First-principles data

NO on the (111) surface of rhodium precovered with 9.9 CO species per nm², simulation cell of 1.01 nm² in the surface plane
functional: rev-vdW-DF2
net QTAIM charge on the adsorbate: -0.38 e
adsorption-induced work function change: -0.09 eV
top harmonic vibrational frequency of the adsorbed species: 1542 cm⁻¹